First-principles data

r2SCAN+rVV10 run on Ag11GaMoAs3Se16(100) surface (space group Pm, No. 6) finished: E_surf = 0.34 J m⁻²
r2SCAN run on ZnZr8N4 (space group I4/m), (100) surface finished: E_surf = 1.77 J m⁻²
r2SCAN run on Lu2GeO5 (space group Pnnm), (101) surface finished: E_surf = 0.95 J m⁻²
r2SCAN+rVV10 run on titanium tantalum nitride TiTaN3 (space group C2/m, No. 12), (100)-oriented surface finished: E_surf = 1.10 J m⁻²
r2SCAN run on Nb2Ag2Hg7Pb5S4(0001) surface (space group P-3m1, No. 164) finished: E_surf = 0.33 J m⁻²
r2SCAN+D4 run on GeSb2Se4(10-17) surface (space group R3m, No. 160) (remark: may be polar) finished: E_surf = 0.37 J m⁻²
r2SCAN+rVV10 run on gadolinium oxide GdO (space group P6_3/mmc, No. 194), (20-21)-oriented surface finished: E_surf = 1.41 J m⁻²
r2SCAN run on SrRh2O4 (space group Pnma), (100) surface (remark: may be polar) finished: E_surf = 1.56 J m⁻²
r2SCAN+rVV10 run on In4SbAsP2 (space group C2), (102) surface finished: E_surf = 0.71 J m⁻²
r2SCAN run on magnesium cadmium oxide Mg3CdO4 (space group Pmn2_1, No. 31), (210)-oriented surface finished: E_surf = 1.31 J m⁻²
r2SCAN+rVV10 run on sodium copper tin telluride NaCuSnTe2 (space group Pnma, No. 62), (101)-oriented surface finished: E_surf = 0.28 J m⁻²
r2SCAN+rVV10 run on BaMn2Bi2 (space group I4/mmm), (104) surface (remark: may be polar) finished: E_surf = 0.67 J m⁻²
r2SCAN run on CsAlS2 (space group C2/c), (110) surface finished: E_surf = 0.14 J m⁻²
r2SCAN run on lanthanum cobalt germanide LaCoGe (space group P2_13, No. 198), (210)-oriented surface, spin polarization neglected finished: E_surf = 1.13 J m⁻²
r2SCAN run on zinc zirconium titanium nitride ZnZr2Ti2N3 (space group P6_3/mmc, No. 194), (0001)-oriented surface finished: E_surf = 1.67 J m⁻²
r2SCAN run on vanadium oxide V3O7 (space group P4/nmm, No. 129), (110)-oriented surface finished: E_surf = 0.40 J m⁻²
r2SCAN run on hafnium nitride Hf26N35 (space group C2/m, No. 12), (40-1)-oriented surface finished: E_surf = 1.49 J m⁻²
r2SCAN run on AgInSiSe4(301) surface (space group I-4, No. 82) finished: E_surf = 0.39 J m⁻²
r2SCAN+rVV10 run on InGaTe3 (space group Cc), (100) surface (remark: perhaps lowered by a distortion) finished: E_surf = 0.47 J m⁻²
r2SCAN+rVV10 run on LiNbSeS (space group P63mc), (0001) surface finished: E_surf = 0.79 J m⁻²
r2SCAN run on Y2ThSiON4(011) surface (space group Fmm2, No. 42) (remark: may be polar) finished: E_surf = 1.74 J m⁻²
r2SCAN run on SrCuGa intermetallic (space group P2_13, No. 198), (201)-oriented surface finished: E_surf = 0.86 J m⁻²
r2SCAN run on TlCuMg23Cd7S32(11-1) surface (space group Cm, No. 8) finished: E_surf = 0.61 J m⁻²
r2SCAN+rVV10 run on platinum tin iodide PtSnI6 (space group R-3, No. 148), (10-14)-oriented surface finished: E_surf = 0.29 J m⁻²
r2SCAN run on AgTaTeO6(0001) surface (space group P312, No. 149) (remark: may be polar) finished: E_surf = 0.60 J m⁻²
r2SCAN run on indium molybdenum oxide In2MoO6 (space group P321, No. 150), (10-10)-oriented surface finished: E_surf = 1.10 J m⁻²
r2SCAN run on MnAg3Au2 intermetallic (space group C2/m, No. 12), (101)-oriented surface finished: E_surf = 1.05 J m⁻²
r2SCAN run on LaY3Hf2Ta2N10(041) surface (space group Pm, No. 6) (remark: may be polar) finished: E_surf = 1.76 J m⁻²
r2SCAN run on LiCaPO4(001) surface (space group I-4, No. 82) finished: E_surf = 0.79 J m⁻²
r2SCAN+rVV10 run on sodium silver antimonide Na2AgSb (space group Cmcm, No. 63), (100)-oriented surface finished: E_surf = 0.42 J m⁻²
r2SCAN run on Ba2NiPt2 intermetallic (space group P-3m1, No. 164), (0001)-oriented surface finished: E_surf = 0.23 J m⁻²
r2SCAN run on SnSe2 (space group Pnma), (100) surface finished: E_surf = 0.17 J m⁻²